Simulation summary

MgHf2In [P4/mmm]
functional: DFT-r2SCAN
calculated energy band gap: 0.00 eV

AgIn5, (010) film, about 13 Å thick, with Pb for the outermost In
functional: DFT-r2SCAN
calculated energy band gap: 0.00 eV

MoNiB2, (001) thin film, roughly 13 angstroms thick, using the ordered phase's crystallographic axes, outermost nickel atoms replaced by cobalt
functional: DFT-HSE06
calculated energy band gap: 0.00 eV

TaW2Mo, (010) film, about 11 Å thick (on the ordered crystal's own axes)
functional: MS-PBEl
calculated energy band gap: 0.00 eV